Calculated properties

r2SCAN + transition-state theory with a kT/h prefactor predicts that near-interface oxygen vacancy in a-Al2O3/a-InGa3Zn2O8 (1.2 Å into the amorphous Al2O3 from interface 1, total charge +1, reaction: H in the O vacancy → the vacancy + H on a nearby anion) (remark: one path at one site in one model; not checked against measurements) has a log10 of the zero-point-corrected forward rate per second (at 125 °C) of -2.8, a log10 of the zero-point-corrected forward rate per second (at 400 °C) of 3.8, a log10 of the zero-point-corrected reverse rate per second (at 125 °C) of 1.8 and a log10 of the zero-point-corrected reverse rate per second (at 400 °C) of 6.6. HSE06 + transition-state theory with a kT/h prefactor predicts that near-interface oxygen vacancy in a-SiO2/a-InGaZnO4 (5.5 Å into the amorphous SiO2 from interface 1, total charge 0, reaction: Si-Si + H2 → Si-H + H-Si) (remark: one path at one site in one model; may include a change elsewhere in the stack; not checked against measurements) has a log10 of the zero-point-corrected forward rate per second (at 125 °C) of -17.1, a log10 of the zero-point-corrected forward rate per second (at 400 °C) of -4.6, a log10 of the zero-point-corrected reverse rate per second (at 125 °C) of -18.9 and a log10 of the zero-point-corrected reverse rate per second (at 400 °C) of -5.7. HISS + transition-state theory with a kT/h prefactor predicts that near-interface oxygen vacancy in a-HfO2/a-InGaZn4O7 (6.7 Å into the amorphous InGaZn4O7 from interface 1, total charge +2, reaction: H in the O vacancy + H on a nearby anion → the vacancy + H2) (remark: one path at one site in one model; the reactants have a lower arrangement; not checked against measurements) has a log10 of the zero-point-corrected forward rate per second (at 125 °C) of 6.3 and a log10 of the zero-point-corrected forward rate per second (at 400 °C) of 9.2. r2SCAN+rVV10 + transition-state theory with a kT/h prefactor gives a Si dangling bond (backed by three O) near the interface of SiO2 on Si(001) under 1.5% biaxial tension (3.6 Å into the amorphous SiO2 from interface 2, total charge 0, reaction: Si• + H2 → Si-H + H) (remark: one path at one site in one model; the same calculation in HSE06 missed its lab check) a log10 of the zero-point-corrected forward rate per second (at 125 °C) of 8.3 and a log10 of the zero-point-corrected forward rate per second (at 400 °C) of 10.4. HISS + transition-state theory with a kT/h prefactor predicts that an O vacancy near the interface of amorphous La2O3 on amorphous SiO2 (0.5 Å into the amorphous La2O3 from interface 1, total charge +2, reaction: H in the O vacancy + H on a nearby anion → the vacancy + H2) (remark: one path at one site in one model; more than one step, with one saddle converged; not checked against measurements) has a log10 of the zero-point-corrected forward rate per second (at 125 °C) of -33.4 and a log10 of the zero-point-corrected forward rate per second (at 400 °C) of -14.3. HISS + transition-state theory with a kT/h prefactor predicts that a Si dangling bond (backed by two Si and one Ge, a model of the Pb1 centre) near the interface of SiO2 on Si0.75Ge0.25(001) strained to Si (1.0 Å into the Si0.75Ge0.25 from interface 1, total charge 0, reaction: Si• + H2 → Si-H + H) (remark: one path at one site in one model; the same calculation in HSE06 missed its lab check) has a log10 of the zero-point-corrected forward rate per second (at 125 °C) of -0.6, a log10 of the zero-point-corrected forward rate per second (at 400 °C) of 5.1, a log10 of the zero-point-corrected reverse rate per second (at 125 °C) of 10.7 and a log10 of the zero-point-corrected reverse rate per second (at 400 °C) of 11.8. RPBE + transition-state theory with a kT/h prefactor predicts that a regular Al-O bond near the interface of amorphous HfO2 on amorphous Al2O3 (0.3 Å into the amorphous Al2O3 from interface 2, total charge 0, reaction: Al-O + H2O → Al-OH + H-O) (remark: one path at one site in one model; not checked against measurements) has a log10 of the zero-point-corrected forward rate per second (at 125 °C) of 1.4 and a log10 of the zero-point-corrected forward rate per second (at 400 °C) of 6.3. r2SCAN+rVV10 + transition-state theory with a kT/h prefactor predicts that near-interface oxygen vacancy in a-Al2O3/a-SiO2 (0.9 Å into the amorphous SiO2 from interface 1, total charge 0, reaction: Si-Si + H2 → Si-H + H-Si) (remark: one path at one site in one model; not checked against measurements) has a log10 of the zero-point-corrected forward rate per second (at 125 °C) of -21.5, a log10 of the zero-point-corrected forward rate per second (at 400 °C) of -7.2, a log10 of the zero-point-corrected reverse rate per second (at 125 °C) of -8.2 and a log10 of the zero-point-corrected reverse rate per second (at 400 °C) of 0.7. r2SCAN + transition-state theory with a kT/h prefactor predicts that silicon dangling bond with two Si neighbors and one O neighbor, near the interface between Si(001) and Al2O3 (0.6 Å into the Si from interface 1, the upper (001) face of Si against Al2O3, total charge 0, reaction: Si-H + H′2 → Si-H′ + HH′) (remark: one path at one site in one model; the same calculation in HSE06 missed its lab check) has a log10 of the zero-point-corrected forward rate per second (at 125 °C) of -13.3, a log10 of the zero-point-corrected forward rate per second (at 400 °C) of -2.3, a log10 of the zero-point-corrected reverse rate per second (at 125 °C) of -13.3 and a log10 of the zero-point-corrected reverse rate per second (at 400 °C) of -2.3. r2SCAN + transition-state theory with a kT/h prefactor gives a dangling bond on a Ge atom back-bonded to two Ge and one Si, near the interface between SiO2 and unstrained Si0.25Ge0.75(001) (0.5 Å into the Si0.25Ge0.75 from interface 2, total charge +1, reaction: Ge-H + H in a bond of the channel → bare Ge + H2) (remark: one path at one site in one model; the reactants have a lower arrangement; the same calculation in HSE06 missed its lab check) a log10 of the zero-point-corrected forward rate per second (at 125 °C) of 1.6 and a log10 of the zero-point-corrected forward rate per second (at 400 °C) of 6.4. HSE06 + transition-state theory with a kT/h prefactor gives a regular Si-O bond near the interface of SiO2 on the polar faces of Al0.25Ga0.75N (1.6 Å into the amorphous SiO2 from interface 1, the metal face, (0001), of Al0.25Ga0.75N against SiO2, total charge 0, reaction: Si-O + H2 → Si-H + H-O) (remark: one path at one site in one model; may include a change elsewhere in the stack; not checked against measurements) a log10 of the zero-point-corrected forward rate per second (at 125 °C) of -3.1, a log10 of the zero-point-corrected forward rate per second (at 400 °C) of 3.6, a log10 of the zero-point-corrected reverse rate per second (at 125 °C) of -6.3 and a log10 of the zero-point-corrected reverse rate per second (at 400 °C) of 1.8. HISS + transition-state theory with a kT/h prefactor gives a Ga dangling bond backed by two As atoms and one O atom near the Al2O3 interface with the cation-terminated (001) face of In0.5Ga0.5As (0.5 Å into the In0.5Ga0.5As from interface 1, the upper cation-terminated (001) face of In0.5Ga0.5As against Al2O3, total charge 0, reaction: Ga• + H2O → Ga-OH + H) (remark: one path at one site in one model; the dangling bond's spin starts on another atom; the released atom ends up bonded, not free; the reactants have a lower arrangement; not checked against measurements) a log10 of the zero-point-corrected forward rate per second (at 125 °C) of 1.4 and a log10 of the zero-point-corrected forward rate per second (at 400 °C) of 6.3. r2SCAN + transition-state theory with a kT/h prefactor predicts that a dangling bond on a Ga atom back-bonded to two As and one O, near the interface between Al2O3 and GaAs(001) terminated by Ga (0.8 Å into the GaAs from interface 1, the upper cation-terminated (001) face of GaAs against Al2O3, total charge +1, reaction: Ga-H + H on an anion → bare Ga + H2) (remark: one path at one site in one model; not checked against measurements) has a log10 of the zero-point-corrected forward rate per second (at 125 °C) of 5.5 and a log10 of the zero-point-corrected forward rate per second (at 400 °C) of 8.7. r2SCAN + transition-state theory with a kT/h prefactor gives a regular Si-N bond near the interface of Si3N4 on the polar faces of GaN (1.1 Å into the amorphous Si3N4 from interface 2, the N face, (000-1), of GaN against Si3N4, total charge 0, reaction: Si-N + H2 → Si-H + H-N) (remark: one path at one site in one model; the bonds that change differ from those named; not checked against measurements) a log10 of the zero-point-corrected forward rate per second (at 125 °C) of -17.9, a log10 of the zero-point-corrected forward rate per second (at 400 °C) of -5.1, a log10 of the zero-point-corrected reverse rate per second (at 125 °C) of -14.3 and a log10 of the zero-point-corrected reverse rate per second (at 400 °C) of -2.9. r2SCAN + transition-state theory with a kT/h prefactor predicts that a near-interface Ga dangling bond backed by three N, SiO2 on the polar faces of GaN (0.7 Å into the GaN from interface 1, the Ga face, (0001), of GaN against SiO2, total charge 0, reaction: Ga-H + H2O → Ga-OH + H2) (remark: one path at one site in one model; an end point may not be fully relaxed; more than one step, with one saddle converged; not checked against measurements) has a log10 of the zero-point-corrected forward rate per second (at 125 °C) of -20.5 and a log10 of the zero-point-corrected forward rate per second (at 400 °C) of -6.6. LC-ωPBE + transition-state theory with a kT/h prefactor predicts that a Si dangling bond (backed by two Si and one O) near the interface of La-doped HfO2/SiO2 on Si(001) (0.4 Å into the Si from interface 4, the lower (001) face of Si against SiO2, total charge 0, reaction: Si• + H2 → Si-H + H) (remark: one path at one site in one model; the released atom ends up bonded, not free; the same calculation in HSE06 missed its lab check) has a log10 of the zero-point-corrected forward rate per second (at 125 °C) of 1.2, a log10 of the zero-point-corrected forward rate per second (at 400 °C) of 6.2, a log10 of the zero-point-corrected reverse rate per second (at 125 °C) of -6.3 and a log10 of the zero-point-corrected reverse rate per second (at 400 °C) of 1.8. r2SCAN + transition-state theory with a kT/h prefactor gives a silicon dangling bond back-bonded to three oxygen atoms near the interface of SiO2 with Si0.5Ge0.5(001) coherently strained to Si (3.6 Å into the amorphous SiO2 from interface 2, total charge 0, reaction: Si• + HCl → Si-Cl + H) (remark: one path at one site in one model; an end point may not be fully relaxed; not checked against measurements) a log10 of the zero-point-corrected forward rate per second (at 125 °C) of 9.7, a log10 of the zero-point-corrected forward rate per second (at 400 °C) of 11.2, a log10 of the zero-point-corrected reverse rate per second (at 125 °C) of 2.8 and a log10 of the zero-point-corrected reverse rate per second (at 400 °C) of 7.2. HISS + transition-state theory with a kT/h prefactor gives a Si dangling bond with back-bonds to two Si and one Ge near the interface between the HfO2/SiO2 bilayer and Si0.75Ge0.25(001) pseudomorphic to Si (0.4 Å into the Si0.75Ge0.25 from interface 1, the upper (001) face of Si0.75Ge0.25 against SiO2, total charge 0, reaction: Si• + H2O → Si-OH + H) (remark: one path at one site in one model; the released atom ends up bonded, not free; the start differs between HSE06 and r2SCAN; not checked against measurements) a log10 of the zero-point-corrected forward rate per second (at 125 °C) of 1.5 and a log10 of the zero-point-corrected forward rate per second (at 400 °C) of 6.4. HSE06 + transition-state theory with a kT/h prefactor gives a vacant oxygen site near the boundary between amorphous Al2O3 and the (-201) face of β-phase Ga2O3 (3.1 Å into the amorphous Al2O3 from interface 1, total charge +1, reaction: H in the O vacancy → the vacancy + H on a nearby anion) (remark: one path at one site in one model; the reactants have a lower arrangement; not checked against measurements) a log10 of the zero-point-corrected forward rate per second (at 125 °C) of -23.7 and a log10 of the zero-point-corrected forward rate per second (at 400 °C) of -8.5. HSE06 + transition-state theory with a kT/h prefactor predicts that a C dangling bond (backed by three Si) near the interface of SiO2 on the polar faces of 4H-SiC (0.8 Å into the 4H-SiC from interface 2, the C face, (000-1), of 4H-SiC against SiO2, total charge +1, reaction: C-H + H on an anion → bare C + H2) (remark: one path at one site in one model; this method missed its lab check) has a log10 of the zero-point-corrected forward rate per second (at 125 °C) of -33.8, a log10 of the zero-point-corrected forward rate per second (at 400 °C) of -14.5, a log10 of the zero-point-corrected reverse rate per second (at 125 °C) of 7.0 and a log10 of the zero-point-corrected reverse rate per second (at 400 °C) of 9.6. r2SCAN + transition-state theory with a kT/h prefactor predicts that germanium dangling bond with two Ge neighbors and one O neighbor, near the interface between Ge(001) and GeO2 (0.9 Å into the Ge from interface 1, total charge 0, reaction: Ge• + H2 → Ge-H + H) (remark: one path at one site in one model; the released atom ends up bonded, not free; not checked against measurements) has a log10 of the zero-point-corrected forward rate per second (at 125 °C) of -1.5 and a log10 of the zero-point-corrected forward rate per second (at 400 °C) of 4.6. HISS + transition-state theory with a kT/h prefactor predicts that an O vacancy near the amorphous-Al2O3/bixbyite-In2O3(001) interface (0.0 Å into the bixbyite In2O3 from interface 1, total charge 0, reaction: the O vacancy + H2 → 2 H on its cations) (remark: one path at one site in one model; not checked against measurements) has a log10 of the zero-point-corrected forward rate per second (at 125 °C) of 2.2, a log10 of the zero-point-corrected forward rate per second (at 400 °C) of 6.8, a log10 of the zero-point-corrected reverse rate per second (at 125 °C) of -0.8 and a log10 of the zero-point-corrected reverse rate per second (at 400 °C) of 5.1. r2SCAN+rVV10 + transition-state theory with a kT/h prefactor gives an N dangling bond (backed by two Ga and one Al) near the interface of Si3N4 on the polar faces of Al0.25Ga0.75N (0.9 Å into the Al0.25Ga0.75N from interface 2, the N face, (000-1), of Al0.25Ga0.75N against Si3N4, total charge 0, reaction: N• + H2 → N-H + H) (remark: one path at one site in one model; the released atom ends up bonded, not free; not checked against measurements) a log10 of the zero-point-corrected forward rate per second (at 125 °C) of 10.7, a log10 of the zero-point-corrected forward rate per second (at 400 °C) of 11.9, a log10 of the zero-point-corrected reverse rate per second (at 125 °C) of 5.0 and a log10 of the zero-point-corrected reverse rate per second (at 400 °C) of 8.5. r2SCAN + transition-state theory with a kT/h prefactor predicts that a regular Si-N bond near the interface of Si3N4 on Si(001) (0.5 Å into the Si from interface 1, total charge 0, reaction: Si-N + H2 → Si-H + H-N) (remark: one path at one site in one model; not checked against measurements) has a log10 of the zero-point-corrected forward rate per second (at 125 °C) of -5.5, a log10 of the zero-point-corrected forward rate per second (at 400 °C) of 2.3, a log10 of the zero-point-corrected reverse rate per second (at 125 °C) of -4.2 and a log10 of the zero-point-corrected reverse rate per second (at 400 °C) of 3.0.